Al2AsSb in Pmm2
functional: WC
DOS within ~0.2 eV of E$_{F}$: 0.327 states/eV per atom
average Fermi velocity: 10.39 10⁵ m/s

Cr$_{2}$Nb$_{4}$C$_{3}$ in P-3m1, No. 164, at the lattice parameters of Ta$_{2}$Nb$_{4}$C$_{3}$
functional: r2SCAN meta-GGA
remark: doubtful
DOS within ~0.2 eV of E$_{F}$: 0.462 states/eV per atom

Sc2Zr3Al3 in Amm2, on the lattice of Lu2Zr3Al3
functional: DFT (PBE)
DOS within ~0.2 eV of E$_{F}$: 0.939 states/eV per atom

Ge$_{2}$Ti$_{2}$Te$_{5}$ in P-3m1, No. 164, uniaxial strain ε = +3% along [11-20]
functional: DFT (PBE)
DOS within ~0.2 eV of E$_{F}$: 0.796 states/eV per atom

Au$_{2}$Cl$_{3}$ in R-3c, No. 167
functional: WC
DOS within ~0.2 eV of E$_{F}$: 0.857 states/eV per atom

NiAl$_{2}$ in P-3m1, No. 164, ε$_{biax}$ = +1% in the (0001) plane
functional: DFT (PBEsol)
DOS within ~0.2 eV of E$_{F}$: 0.427 states/eV per atom
energy relative to the unstrained structure: 2.081 meV per atom
avg. in-plane stress (+ = tension): 2.387 GPa

Sn$_{5}$Ge$_{3}$ in Cm, No. 8, uniaxial strain ε = +2% along [010]
functional: DFT-LDA
DOS within ~0.2 eV of E$_{F}$: 0.090 states/eV per atom

AgIn in Pm-3m, No. 221
functional: DFT (PBEsol)
DOS within ~0.2 eV of E$_{F}$: 0.391 states/eV per atom
average Fermi velocity: 11.60 10⁵ m/s
energy relative to the P4/mmm phase: 30.33 meV per atom

Ni3N in P6322
functional: DFT (PBEsol)
DOS within ~0.2 eV of E$_{F}$: 0.599 states/eV per atom

V$_{2}$O$_{5}$ in I4/mmm, No. 139
functional: MS2
DOS within ~0.2 eV of E$_{F}$: 0.257 states/eV per atom

CoNiGe$_{2}$ in Pmc2$_{1}$, No. 26, applied [100]–[010] shear of +1.12%
functional: DFT (PBE)
DOS within ~0.2 eV of E$_{F}$: 0.363 states/eV per atom
energy relative to the unstrained structure: 0.433 meV per atom
shear stress τ: 0.913 GPa

C15 KBi$_{2}$
functional: DFT (PBEsol)
remark: doubtful: the k-mesh, or the interpolation on it, may be too coarse
DOS within ~0.2 eV of E$_{F}$: 0.628 states/eV per atom